DFT results

* CsK3Cl2I2 [#139]: DFT-PBEsol (remark: doubtful: the cell and its end members may not have kept one structure) energy of mixing from K2ClI and Cs2ClI in the P4/mmm structure 3.099 meV/atom
* Cs3KCl2I2 [I4/mmm]: DFT-PBEsol (remark: doubtful: the cell and its end members may not have kept one structure) energy of mixing from K2ClI and Cs2ClI in the P4/mmm structure 17.60 meV/atom